Computed values

layered hexagonal Al0.67Sc0.33N alloyed with Ga (16.7% of the cation sublattice), flat layers imposed, pinned to the wurtzite polymorph's (0001) surface mesh, biaxial in-plane strain of -3%, cation disorder from a single Al24Sc16Ga8N48 SQS by r2SCAN+rVV10 → mean Bader charge of Al 2.51 e, mean Bader charge of Sc 1.85 e, mean Bader charge of Ga 1.66 e, mean Bader charge of N -2.15 e
freestanding ZrO2 membrane with (001) faces and 4 cation layers, derived from the polar oIII polymorph (Pca2_1), polar axis [001], adsorbed species: OH⁻ (positive face) and H⁺ (negative face), 1 each per 27 Å² by r2SCAN+rVV10 (remark: not checked against measurements) → mean bond length in cation layer 1 (counted from the polarization's positive face) 2.093 Å, mean bond length in cation layer 2 (counted from the polarization's positive face) 2.151 Å, mean bond length in cation layer 3 (counted from the polarization's positive face) 2.146 Å, mean bond length in cation layer 4 (counted from the polarization's positive face) 2.110 Å
amorphous In-Ga-Zn-O (In:Ga:Zn = 1:2:1), Ga atom (bonded to 4 O; 3.79 Å from the defect) at an O vacancy holding one H (charge -1; as H on metal; the missing O was bonded to 3 Ga; nearest metals Ga at 1.4 Å, Zn at 2.0 Å, Ga at 2.3 Å, Zn at 3.0 Å and Ga at 3.2 Å) by r2SCAN meta-GGA (remark: not checked against measurements; a learned potential made the glass; metals trap two of the electrons, and in HSE06 such forms are almost never as stable as charge +1; without the cell's charged background, about 0.2 eV higher per unit of positive charge; with the core hole its sign may differ) → initial-state Ga 1s binding-energy shift (relative to its element's mean in the defect-free film) -0.04 eV, initial-state Ga 1s binding-energy shift (relative to the same atom without the defect) 0.11 eV
gaseous NbF2, name: niobium difluoride by ωB97X-D3(BJ) → Hirshfeld charge on the Nb atom 0.59 e, Hirshfeld charge on each F atom -0.29 e, Hirshfeld spin population on the Nb atom 2.97, Hirshfeld spin population on each F atom 0.02